DFT results

According to MN12-SX, Bi2O2Te (I4/mmm) (+1% uniaxial strain along [110], other dimensions held) has a calculated band gap of 0.48 eV.
According to r²SCAN, Ca2Ni2GaSn3 (Cm) (at 0.5 GPa) has a calculated band gap of 0.00 eV.